Calculated properties

The (101̄) face of HfLi₂Cs₂O₄ (C2/m) was studied in r²SCAN, where its surface energy per unit area equals 0.49 J/m^2.